Simulation summary

We ran PBEsol on Li$_2$Ca$_2$SbBi [P$\bar{6}$m2, no. 187] and found that its shear modulus (VRH average) is 29.52 GPa, its isotropic Young's modulus in the Voigt–Reuss–Hill (VRH) scheme is 69.82 GPa, its elastic stiffness constant C$_{11}$ is 88.61 GPa, its elastic stiffness constant C$_{12}$ is 19.03 GPa, its elastic stiffness constant C$_{13}$ is 20.87 GPa and its elastic stiffness constant C$_{33}$ is 45.81 GPa. We ran PET-OMat-S (machine-learned potential) on CrRu$_5$ [Cmmm, no. 65] and found that its shear modulus (VRH average) is 133.1 GPa, its isotropic Young's modulus in the Voigt–Reuss–Hill (VRH) scheme is 342.7 GPa, its Poisson's ratio (Hill) is 0.288, its polycrystalline longitudinal sound velocity is 6.258 km s⁻¹, its polycrystalline shear wave velocity is 3.417 km s⁻¹ and its Debye temperature from elastic constants is 476.1 K. We ran SevenNet-0 (machine-learned potential) on Cu2CdGeS3Se [Cm] and found that its shear modulus (VRH average) is 19.42 GPa, its isotropic Young's modulus in the Voigt–Reuss–Hill (VRH) scheme is 52.88 GPa, its Poisson's ratio (Hill) is 0.361, its polycrystalline longitudinal sound velocity is 4.322 km s⁻¹, its polycrystalline shear wave velocity is 2.014 km s⁻¹ and its Debye temperature from elastic constants is 244.2 K. We ran PBEsol on LiInS$_2$ [Pmn2$_1$, no. 31] and found that its shear modulus (VRH average) is 14.43 GPa, its isotropic Young's modulus in the Voigt–Reuss–Hill (VRH) scheme is 38.07 GPa, its Poisson's ratio (Hill) is 0.319, its polycrystalline longitudinal sound velocity is 3.981 km s⁻¹ and its polycrystalline shear wave velocity is 2.052 km s⁻¹. We ran PET-OMat-S (machine-learned potential) on Au6SnSb [Fm-3m] and found that its shear modulus (VRH average) is 5.99 GPa, its isotropic Young's modulus in the Voigt–Reuss–Hill (VRH) scheme is 17.61 GPa, its elastic stiffness constant C$_{11}$ is 117.2 GPa, its elastic stiffness constant C$_{12}$ is 83.43 GPa, its elastic stiffness constant C$_{44}$ is 2.47 GPa and its Poisson's ratio (Hill) is 0.469. When LiCuSc2S4 [I-42m] is calculated with SevenNet-0 (machine-learned potential), the shear modulus (VRH average) is 15.18 GPa, the isotropic Young's modulus in the Voigt–Reuss–Hill (VRH) scheme is 41.31 GPa, the elastic stiffness constant C$_{11}$ is 62.67 GPa, the elastic stiffness constant C$_{12}$ is 45.77 GPa, the elastic stiffness constant C$_{13}$ is 41.63 GPa and the elastic stiffness constant C$_{33}$ is 62.47 GPa. We ran PET-MAD-S 1.6 (machine-learned potential) on KIrS$_2$ [P$\bar{3}$m1, no. 164] and found that its shear modulus (VRH average) is 34.45 GPa, its isotropic Young's modulus in the Voigt–Reuss–Hill (VRH) scheme is 88.57 GPa, its elastic stiffness constant C$_{11}$ is 135.1 GPa, its elastic stiffness constant C$_{12}$ is 48.29 GPa, its elastic stiffness constant C$_{13}$ is 39.94 GPa and its elastic stiffness constant C$_{33}$ is 101.0 GPa. When Ti$_4$MoCu$_3$ [P4/mmm, no. 123] is calculated with EAM (force field), the shear modulus (VRH average) is 49.12 GPa, the isotropic Young's modulus in the Voigt–Reuss–Hill (VRH) scheme is 130.2 GPa, the elastic stiffness constant C$_{11}$ is 157.8 GPa, the elastic stiffness constant C$_{12}$ is 108.5 GPa, the elastic stiffness constant C$_{13}$ is 109.5 GPa and the elastic stiffness constant C$_{33}$ is 147.0 GPa. We ran HSE06 on VCo$_3$Te$_4$ [P$\bar{4}$3m, no. 215] and found that its shear modulus (VRH average) is 14.98 GPa, its isotropic Young's modulus in the Voigt–Reuss–Hill (VRH) scheme is 40.54 GPa, its elastic stiffness constant C$_{11}$ is 67.31 GPa, its elastic stiffness constant C$_{12}$ is 35.16 GPa, its elastic stiffness constant C$_{44}$ is 14.30 GPa and its Poisson's ratio (Hill) is 0.353. When MgLaAgP$_2$ [P3m1, no. 156] is calculated with PET-OMAD-S (machine-learned potential), the shear modulus (VRH average) is 37.26 GPa, the isotropic Young's modulus in the Voigt–Reuss–Hill (VRH) scheme is 95.98 GPa, the elastic stiffness constant C$_{11}$ is 130.4 GPa, the elastic stiffness constant C$_{12}$ is 49.17 GPa, the elastic stiffness constant C$_{13}$ is 50.78 GPa and the elastic stiffness constant C$_{33}$ is 117.7 GPa. When GaBP2 [P-4m2] is calculated with PET-OMAD-S (machine-learned potential), the shear modulus (VRH average) is 70.64 GPa, the isotropic Young's modulus in the Voigt–Reuss–Hill (VRH) scheme is 175.8 GPa, the elastic stiffness constant C$_{11}$ is 217.3 GPa, the elastic stiffness constant C$_{12}$ is 47.56 GPa, the elastic stiffness constant C$_{13}$ is 74.49 GPa and the elastic stiffness constant C$_{33}$ is 205.4 GPa. We ran rVV10 on Pb3Sb2S4Te2 [R-3m] and found that its shear modulus (VRH average) is 23.92 GPa, its isotropic Young's modulus in the Voigt–Reuss–Hill (VRH) scheme is 60.44 GPa, its elastic stiffness constant C$_{11}$ is 84.43 GPa, its elastic stiffness constant C$_{12}$ is 24.79 GPa and its elastic stiffness constant C$_{13}$ is 29.20 GPa. We ran PET-MAD-S 1.6 (machine-learned potential) on Mg$_2$La$_2$Cu$_2$Si$_3$Ge [C2, no. 5] and found that its shear modulus (VRH average) is 48.73 GPa, its isotropic Young's modulus in the Voigt–Reuss–Hill (VRH) scheme is 120.1 GPa, its Poisson's ratio (Hill) is 0.232, its polycrystalline longitudinal sound velocity is 5.157 km s⁻¹, its polycrystalline shear wave velocity is 3.046 km s⁻¹ and its Debye temperature from elastic constants is 374.6 K. We ran PET-MAD-S 1.6 (machine-learned potential) on LuMoO$_4$F [P$\bar{1}$, no. 2] and found that its shear modulus (VRH average) is 21.18 GPa, its isotropic Young's modulus in the Voigt–Reuss–Hill (VRH) scheme is 55.79 GPa, its Poisson's ratio (Hill) is 0.317, its polycrystalline longitudinal sound velocity is 3.856 km s⁻¹, its polycrystalline shear wave velocity is 1.995 km s⁻¹ and its Debye temperature from elastic constants is 265.1 K. When KAgHfF$_6$ [P312, no. 149] is calculated with PET-MAD-S 1.6 (machine-learned potential), the shear modulus (VRH average) is 8.34 GPa, the isotropic Young's modulus in the Voigt–Reuss–Hill (VRH) scheme is 22.43 GPa, the elastic stiffness constant C$_{11}$ is 49.40 GPa, the elastic stiffness constant C$_{12}$ is 35.81 GPa, the elastic stiffness constant C$_{13}$ is 19.55 GPa and the elastic stiffness constant C$_{33}$ is 18.51 GPa. When Ba$_2$Ga$_2$O$_5$ [C2/m, no. 12] is calculated with PBEsol, the shear modulus (VRH average) is 48.15 GPa, the isotropic Young's modulus in the Voigt–Reuss–Hill (VRH) scheme is 124.3 GPa, the Poisson's ratio (Hill) is 0.291, the polycrystalline longitudinal sound velocity is 5.151 km s⁻¹ and the polycrystalline shear wave velocity is 2.794 km s⁻¹. When Sc4Pd4AgAu3 [Imm2] is calculated with PET-MAD-S 1.6 (machine-learned potential), the shear modulus (VRH average) is 40.15 GPa, the isotropic Young's modulus in the Voigt–Reuss–Hill (VRH) scheme is 107.4 GPa, the max. Γ phonon freq. (computed cell) is 240.7 cm^-1, the mixing energy relative to ScPdAg and ScPdAu in the I4mm structure is -4.504 meV atom⁻¹, the Poisson's ratio (Hill) is 0.337 and the polycrystalline longitudinal sound velocity is 3.990 km s⁻¹. We ran PET-MAD-S 1.6 (machine-learned potential) on In$_2$AlP$_2$As [P3m1, no. 156] and found that its shear modulus (VRH average) is 32.27 GPa, its isotropic Young's modulus in the Voigt–Reuss–Hill (VRH) scheme is 83.17 GPa, its elastic stiffness constant C$_{11}$ is 115.8 GPa, its elastic stiffness constant C$_{12}$ is 44.56 GPa, its elastic stiffness constant C$_{13}$ is 36.19 GPa and its elastic stiffness constant C$_{33}$ is 125.3 GPa. When Cu$_2$Ga$_2$STe$_3$ [C2, no. 5] is calculated with PET-MAD-S 1.6 (machine-learned potential), the shear modulus (VRH average) is 26.98 GPa, the isotropic Young's modulus in the Voigt–Reuss–Hill (VRH) scheme is 69.97 GPa, the Poisson's ratio (Hill) is 0.297, the polycrystalline longitudinal sound velocity is 4.058 km s⁻¹, the polycrystalline shear wave velocity is 2.181 km s⁻¹ and the Debye temperature from elastic constants is 248.2 K. We ran EAM (force field) on Co$_4$Ni$_2$Pt$_3$ [C2/m, no. 12] and found that its shear modulus (VRH average) is 57.50 GPa, its isotropic Young's modulus in the Voigt–Reuss–Hill (VRH) scheme is 156.6 GPa, its max. Γ phonon freq. (computed cell) is 277.6 cm^-1, its mixing energy relative to Ni$_2$Pt and Co$_2$Pt in the P$\bar{3}$m1 structure is 1.206 meV atom⁻¹, its Poisson's ratio (Hill) is 0.362 and its polycrystalline longitudinal sound velocity is 4.335 km s⁻¹. We ran PET-OMat-S (machine-learned potential) on Sc$_3$RhGa$_2$ [P4/mmm, no. 123] (remark: doubtful: it relaxed to a cell whose proportions differ from the given one's by over 8%) and found that its shear modulus (VRH average) is 35.07 GPa, its isotropic Young's modulus in the Voigt–Reuss–Hill (VRH) scheme is 93.19 GPa, its elastic stiffness constant C$_{11}$ is 133.3 GPa, its elastic stiffness constant C$_{12}$ is 63.94 GPa, its elastic stiffness constant C$_{13}$ is 84.53 GPa and its elastic stiffness constant C$_{33}$ is 92.16 GPa. We ran PET-OMat-S (machine-learned potential) on B$_4$P$_2$AsSb [P3m1, no. 156] and found that its shear modulus (VRH average) is 112.3 GPa, its isotropic Young's modulus in the Voigt–Reuss–Hill (VRH) scheme is 262.2 GPa, its elastic stiffness constant C$_{11}$ is 288.3 GPa, its elastic stiffness constant C$_{12}$ is 64.24 GPa, its elastic stiffness constant C$_{13}$ is 31.92 GPa and its elastic stiffness constant C$_{33}$ is 349.7 GPa. We ran PET-OMat-S (machine-learned potential) on Nb$_9$Fe$_2$Ru [C2/m, no. 12] and found that its shear modulus (VRH average) is 56.42 GPa, its isotropic Young's modulus in the Voigt–Reuss–Hill (VRH) scheme is 153.3 GPa, its max. Γ phonon freq. (computed cell) is 256.6 cm^-1, its mixing energy relative to Nb$_3$Ru and Nb$_3$Fe in the P4/mmm structure is 0.846 meV atom⁻¹, its Poisson's ratio (Hill) is 0.359 and its polycrystalline longitudinal sound velocity is 5.420 km s⁻¹. We ran Stillinger-Weber (force field) on Cd$_3$ZnS$_3$Te [Pm, no. 6] and found that its shear modulus (VRH average) is 35.31 GPa, its isotropic Young's modulus in the Voigt–Reuss–Hill (VRH) scheme is 89.11 GPa, its Poisson's ratio (Hill) is 0.262, its polycrystalline longitudinal sound velocity is 4.650 km s⁻¹, its polycrystalline shear wave velocity is 2.642 km s⁻¹ and its Debye temperature from elastic constants is 296.3 K.